Calculations on C grain-boundary diffusion in fcc Rh along the Σ5 (210)[001] symmetric tilt boundary with PBEsol (remark: the same calculation in r2SCAN missed its lab check) yield a migration barrier of the interstitial C (along [001]) of 1.32 eV and a migration barrier of the interstitial C (along [1-20]) of 1.60 eV.

With RPBE, we obtain for diffusion of carbon along the Σ3 (112)[1$\bar{1}$0] symmetrical tilt grain boundary in body-centered cubic tungsten (remark: the same calculation in r2SCAN missed its lab check) a migration barrier of the interstitial C (along [1-10]) of 2.32 eV and a migration barrier of the interstitial C (along [11-1]) of 2.54 eV.